Calculated properties

Q: What does r2SCAN give for a suspended 1.48 nm diameter [100]-oriented nanowire of HfSi2 (space group Cmcm) (39-atom Hf13Si26 repeat unit) (remark: partly reconstructed from the ideal cut)?
A: The mean change in bond length after relaxation, relative to the as-cut structure is 0.3 % and the maximum transverse internuclear separation d_max in the wire is 13.9 angstrom.